Formula & Space group & Case & Functional & Remark & Result \\
\hline
AlN(0001) with a mixed 3:1 NH$_{2}$:NH$_{3}$ termination, one group on every top Al atom & - & tetrakis(dimethylamido)molybdenum adsorbed, 1.00 nm² periodic slab model & HSE06-D3(BJ)//r2SCAN+rVV10 & not checked against measurements; the polar slab has an unscreened field & molecular adsorption energy (negative if bound) -0.70 eV \\
aqueous equilibrium [Ag(CN)3]²⁻ + CN⁻ ⇌ [Ag(CN)4]³⁻ & - & ligand, in any protonation state: cyanide & PBE0-D3(BJ)/SMD//B3LYP-D4 with 12 explicit outer waters & the same calculation in ωB97M-V/SMD missed its lab check; the method's mean absolute error on like measurements is 2.2 log units & lg K for complex formation at 25 °C -4.9 \\
4H-SiC & P63mc & vacancy of C, 4H polytype, charge +1, spin 1/2, on the quasi-cubic site of C, about Cs symmetry, nucleus: Si with 3 C at 1.86 to 1.90 Å, 3.24 Å from the atom with the most spin, mean of 2 alike & PBEsol on HSE06 geometries & - & Voronoi spin population of the atom 0.133 electrons \\
*SiHF → *SiF + *H on NiSi$_{2}$(111) (Si-terminated) & - & - & harmonic transition-state theory on RPBE//rev-vdW-DF2 & - & log10(k$_{f}$/s⁻¹) at 200 °C 9.0; log10(k$_{f}$/s⁻¹) at 300 °C 9.7; log10(k$_{f}$/s⁻¹) at 400 °C 10.2; log10 of the site-normalized backward rate constant in s⁻¹ at unit coverages, 300 °C 10.3 \\